Li6Ag2B [Fm-3m], on the lattice of Pd6Ag2B
functional: HSE06
average DOS within approximately ±0.2 eV of the Fermi level: 0.352 states/eV per atom

Mg2CuSi2 [P4/mbm]
functional: PET-OMAD-S (machine-learned potential)
volume: 16.2 Å^3/atom

YGaH6 [R-3m], +2% biaxial strain in the (0001) plane
functional: HISS
volume: 8.8 Å^3/atom

BaTi2O5 [Pmmn]
functional: HSE06
theoretical minimum vertical band gap: 4.883 eV

In3Al2P5 [R3m]
functional: PET-OMat-S (machine-learned potential)
volume: 24.1 Å^3/atom

CuBSSe [I212121]
functional: PBEsol
volume: 15.1 Å^3/atom

ScAg2Ga2 [I4/mmm], on the lattice of YAg2Ga2
functional: WC
theoretical band gap: 0.00 eV

Ru2Rh2Co [Immm]
functional: PBEsol
volume: 12.8 Å^3/atom

Sc2InAl3N6 [Pm]
functional: HSE06
theoretical minimum vertical band gap: 2.645 eV

Ca2Mg3Pd2 [C2/m], +2% biaxial strain in the (001) plane, other dimensions held
functional: PET-OMat-S (machine-learned potential)
lowest Γ-point phonon frequency excluding acoustic modes (imaginary reported as negative): 69.70 cm⁻¹

CaLaCu [Cmcm], on the lattice of CaLaNi
functional: HSE06
average DOS within approximately ±0.2 eV of the Fermi level: 0.801 states/eV per atom

Sr2RhAg [P4/mmm]
functional: PET-OMAD-S (machine-learned potential)
C44: 24.75 GPa
Poisson's ratio from the Hill-averaged bulk and shear moduli: 0.302
speed of sound (longitudinal, polycrystalline): 3.294 km s⁻¹
shear sound speed (polycrystalline): 1.755 km s⁻¹
Debye temperature from elastic constants: 199.6 K

Mo3TiC2Sn2 [P3m1]
functional: PBEsol
GH: 73.54 GPa
E_Hill: 194.6 GPa
C11: 276.5 GPa
C12: 134.4 GPa
C13: 132.1 GPa
C33: 297.9 GPa

GaAl2Te3 [C2/m]
functional: r²SCAN+D4
volume: 31.6 Å^3/atom

Ga2B4As3Bi3 [P3m1]
functional: PBEsol
volume: 19.9 Å^3/atom

MnSiO3 [R-3]
functional: r²SCAN
largest local magnetic moment (spin contribution): 4.257 Bohr magnetons